DFT results

MS1 predicts that a (001) surface slab of SiWZr (slab thickness of about 8 Å, indexed in the ordered cell, Zr atoms nearest the surface replaced with Hf) has an electronic DOS in a window of about ±0.2 eV centered on the Fermi energy of 0.605 states/eV per atom.
r²SCAN predicts that a (10-10) slab of Ga6ScY2 (space group P6/mmm) (t_film = 6.3 Å) has an electronic DOS in a window of about ±0.2 eV centered on the Fermi energy of 0.670 states/eV per atom.
PBEsol+DMFT gives C2Hf3N2Ti (space group P4/mmm) a largest lasting magnetic moment of any d shell in the paramagnetic regime of 0.130 μB and a largest instantaneous d-shell moment m_inst of 1.499 μB.
GGA-PBEsol gives a (100) slab of La2OSe2 (space group Cmc21) (t_film = 8.3 Å) a computed bandgap energy of 1.92 eV.
HSE predicts that the (001) surface of InGaAl2O6 (space group C2/c) (7.8 Å film) has an electron affinity (EA) of 4.73 eV.
r²SCAN predicts that GaPd2Pt3 (space group C2/m) has a shortest interatomic contact of 2.636 Å.
HSE predicts that a tellurium-on-chlorine substitution in Cl2O5Sb4 (space group P21/c) (sublattice concentration 1/8) has a ΔE_sub of 2.78 eV.
GGA-PBEsol predicts that Fe2Co3 (space group I4/mmm) has a lattice parameter a of 2.792 Å and a cell length c of 13.97 Å.